Calculated properties

[PBEsol] BaSrTi2O6 (space group Amm2, no. 38), +2.4% equibiaxial strain in (001): elastic strain energy = 15.00 meV per atom, average in-plane stress (tensile positive) = 7.815 GPa
[PET-OMat-S (machine-learned potential)] Al4PAs2Sb (space group Pmm2), +3% biaxial strain in the (001) plane, other dimensions held: elastic strain energy = 18.91 meV per atom, average in-plane stress (tensile positive) = 3.888 GPa
[PET-MAD-S 1.6 (machine-learned potential)] ZrTiO4 (space group Cm), -2.4% biaxial strain in the (010) plane: elastic strain energy = 15.44 meV per atom, average in-plane stress (tensile positive) = -7.869 GPa
[PBEsol] Sc2HfO5 (space group Cmc2_1, no. 36), uniaxial strain ε = -1.2% along [100]: elastic strain energy = 1.300 meV per atom, σ_uniaxial (tensile > 0) = -2.448 GPa
[MACE-MPA-0 (machine-learned potential)] InAlO3 (space group R3m), -1.5% biaxial strain in the (10-10) plane: elastic strain energy = 4.507 meV per atom, average in-plane stress (tensile positive) = -4.363 GPa
[PET-OMat-S (machine-learned potential)] InGa2N3 (space group P3m1, no. 156), -1% equibiaxial strain in (0001): elastic strain energy = 2.420 meV per atom, average in-plane stress (tensile positive) = -3.055 GPa
[SevenNet-0 (machine-learned potential)] LaYAl2O6 (space group I-42m, no. 121), [110] axis strained by +2.4%, remaining dimensions unchanged: elastic strain energy = 5.179 meV per atom, σ_uniaxial (tensile > 0) = 6.229 GPa
[PBE+D3(BJ)] Ti2VS4Se2 (space group P3m1, no. 156), -3% equibiaxial strain in (0001) (remark: doubtful): elastic strain energy = 13.08 meV per atom
[RPBE] SnPtTe4, atomically thin sheet, +2.4% equibiaxial in-plane strain: elastic strain energy = 10.78 meV per atom, mean in-plane stress (σ_xx + σ_yy)/2 (negative in compression) = 1.394 N/m
[MACE-MPA-0 (machine-learned potential)] Co3Pd2Ni3 (space group Pm, no. 6), -2% equibiaxial strain in (001): elastic strain energy = 12.64 meV per atom, average in-plane stress (tensile positive) = -8.744 GPa
[EAM (force field)] AgAu2 (space group Cmcm), +0.5% biaxial strain in the (001) plane: elastic strain energy = 0.223 meV per atom, average in-plane stress (tensile positive) = 0.422 GPa
[MACE-MPA-0 (machine-learned potential)] La4CuAlO8 (space group C2/m, no. 12), -1.2% equibiaxial strain in (010): elastic strain energy = 2.753 meV per atom, average in-plane stress (tensile positive) = -2.679 GPa
[EAM (force field)] CuPt7 (space group Fm-3m, no. 225), uniaxial strain ε = -0.5% along [110]: elastic strain energy = 0.252 meV per atom, σ_uniaxial (tensile > 0) = -1.119 GPa
[PET-OMAD-S (machine-learned potential)] MgZnW2O8 (space group P2), +1% uniaxial strain along [001]: elastic strain energy = 0.695 meV per atom, σ_uniaxial (tensile > 0) = 2.000 GPa
[r2SCAN] Mg3Al4 (space group C2/m, no. 12), +2% equibiaxial strain in (001), other strain components zero (remark: doubtful: it includes the strain energy of another functional's geometry): elastic strain energy = -0.742 meV per atom
[r2SCAN] RbKNb2O6 (space group P4/mmm, no. 123), uniaxial strain ε = -1.6% along [001]: elastic strain energy = 4.204 meV per atom, σ_uniaxial (tensile > 0) = -6.622 GPa